Computed values

SrYCuS3 (space group Pnma)
functional: DFT-r2SCAN
volume per atom: 22 Å³ per atom